{"compound": "Al2LiNaTe4", "space_group": "I-4, #82", "method": "r2SCAN+rVV10", "nearest neighbours (Al–Te) [Å]": 2.61, "nearest neighbours (Li–Te) [Å]": 2.85, "nearest neighbours (Na–Te) [Å]": 3.01}
{"compound": "PuPb3Na2Se6", "space_group": "C2/m, #12", "method": "r2SCAN+rVV10", "nearest neighbours (Pu–Se) [Å]": 2.83, "nearest neighbours (Na–Se) [Å]": 2.98, "nearest neighbours (Pb–Se) [Å]": 2.98}
{"compound": "C3H7NO7Zn", "space_group": "P2_12_12_1, #19", "method": "r2SCAN+rVV10", "nearest neighbours (H–O) [Å]": 1.00, "nearest neighbours (N–H) [Å]": 1.04, "nearest neighbours (H–C) [Å]": 1.10, "nearest neighbours (C–O) [Å]": 1.25, "nearest neighbours (Zn–O) [Å]": 2.05}
{"compound": "Al2Ga4Zn", "space_group": "P2_1/m, #11", "method": "r²SCAN", "nearest neighbours (Zn–Ga) [Å]": 2.50, "nearest neighbours (Ga–Ga) [Å]": 2.51, "nearest neighbours (Ga–Al) [Å]": 2.69, "nearest neighbours (Zn–Al) [Å]": 2.76}
{"compound": "GaAu3Pd12", "space_group": "P4/mmm, #123", "method": "r²SCAN", "nearest neighbours (Pd–Ga) [Å]": 2.70, "nearest neighbours (Pd–Pd) [Å]": 2.70, "nearest neighbours (Pd–Au) [Å]": 2.80}
{"compound": "BeCsF3", "space_group": "Pnma, #62", "method": "r²SCAN", "nearest neighbours (Be–F) [Å]": 1.51, "nearest neighbours (Cs–F) [Å]": 2.97}
{"compound": "FeNbGe", "space_group": "Pnma, #62", "method": "r²SCAN", "nearest neighbours (Fe–Ge) [Å]": 2.44, "nearest neighbours (Nb–Ge) [Å]": 2.64}
{"compound": "(C6H8N4)I2", "space_group": "C2/m, #12", "method": "r2SCAN+rVV10", "nearest neighbours (H–N) [Å]": 1.03, "nearest neighbours (C–H) [Å]": 1.08, "nearest neighbours (C–C) [Å]": 1.40, "nearest neighbours (H–I) [Å]": 2.74}
{"compound": "Sr3CaAu4", "space_group": "Im-3m", "method": "r²SCAN", "nearest neighbours (Ca–Au) [Å]": 3.26, "nearest neighbours (Sr–Au) [Å]": 3.26}
{"compound": "VCrNaF6", "space_group": "P-31c, #163", "method": "r2SCAN+U", "nearest neighbours (Cr–F) [Å]": 1.92, "nearest neighbours (V–F) [Å]": 2.08, "nearest neighbours (Na–F) [Å]": 2.31}
{"compound": "RhMg2Si3", "space_group": "P6_3/mmc, #194", "method": "r²SCAN", "nearest neighbours (Rh–Si) [Å]": 2.36, "nearest neighbours (Mg–Si) [Å]": 2.72, "nearest neighbours (Mg–Rh) [Å]": 2.73}
{"compound": "Y4GeSb2Se", "space_group": "P2/m, #10", "method": "r2SCAN+rVV10", "nearest neighbours (Y–Ge) [Å]": 2.90, "nearest neighbours (Y–Se) [Å]": 2.97, "nearest neighbours (Y–Sb) [Å]": 3.03}